intermetallic Au$_{9}$InSn$_{2}$ in P4/mmm by MS-PBEl → density of states N(E) averaged over approximately E$_{F}$ ± 0.4 eV 0.345 states/eV per atom